Computed values

Task: estimate the r2SCAN on HSE06 geometries result for the Ta interstitial in diamond cubic Si (charge 0, spin 1/2, about C3v symmetry, nucleus: Ta with 10 Si at 2.45 to 2.81 Å, part of the defect and with the most spin) (remark: transition-metal guests' couplings missed their lab check; sensitive to the k-mesh; rough, as it's sensitive to the k-mesh; the orbital term is left out, and may be large; the isotropic part lacks core polarization; in a test radical the isotropic part was over 25% off the all-electron value).
Answer: dipolar hyperfine coupling constant of ¹⁸¹Ta (T in A∥ = a_iso + 2T) 12.1 MHz

Q: What does HSE06 give for the Ta interstitial in β-Si3N4 (space group No. 176) (charge +1, spin 1, about S6 symmetry, nucleus: Ta with 6 N at 2.40 to 2.41 Å, part of the defect and with the most spin) (remark: transition-metal guests' couplings missed their lab check; the orbital term is left out, and may be large; the isotropic part lacks core polarization; in a test radical the isotropic part was over 25% off the all-electron value)?
A: The dipolar hyperfine coupling constant of ¹⁸¹Ta (T in A∥ = a_iso + 2T) is -0.72 MHz.

Q: What does HSE06 give for the Ta interstitial in 4H-SiC (4H polytype, charge 0, spin 1/2, about C3v symmetry, nucleus: Ta with 6 C at 2.19 to 2.36 Å and 6 Si at 2.25 to 2.48 Å, part of the defect and with the most spin) (remark: transition-metal guests' couplings missed their lab check; the orbital term is left out, and may be large; the isotropic part lacks core polarization; in a test radical the isotropic part was over 25% off the all-electron value)?
A: The dipolar hyperfine coupling constant of ¹⁸¹Ta (T in A∥ = a_iso + 2T) is 29.8 MHz.

Q: What does DD-PBE0 on HSE06 geometries give for the Ta interstitial in monoclinic HfO2 (charge -2, spin 1/2, about C1 symmetry, nucleus: Ta with 5 O at 2.12 to 2.22 Å and 3 Hf at 2.56 to 2.84 Å, part of the defect and with the most spin) (remark: transition-metal guests' couplings missed their lab check; this charge is never the stable one; the orbital term is left out, and may be large; the isotropic part lacks core polarization)?
A: The dipolar hyperfine coupling constant of ¹⁸¹Ta (T in A∥ = a_iso + 2T) is 41.2 MHz.